Computed values

## IrMo [P-3m1, no. 164]
PBE results
density of states within about 0.2 eV of the Fermi level: 0.826 states/eV per atom
mean Fermi velocity: 4.685 10⁵ m/s

## AlNiRuTa [P4mm, no. 99]
LDA results
density of states within about 0.2 eV of the Fermi level: 0.822 states/eV per atom
mean Fermi velocity: 3.486 10⁵ m/s

## bcc Rb, biaxially strained by +1.6% in the (001) plane, cell otherwise fixed
LDA results
density of states within about 0.2 eV of the Fermi level: 0.894 states/eV per atom
mean Fermi velocity: 7.084 10⁵ m/s
energy relative to the unstrained cell: 0.638 meV/atom
mean in-plane stress, positive in tension: 0.100 GPa

## HfTiC2 [P4/nmm]
r2SCAN results
density of states within about 0.2 eV of the Fermi level: 0.133 states/eV per atom
shear modulus (Hill average): 189.4 GPa
Young's modulus (Hill average): 452.4 GPa
elastic constant C11: 497.6 GPa
elastic constant C12: 127.1 GPa
elastic constant C13: 112.8 GPa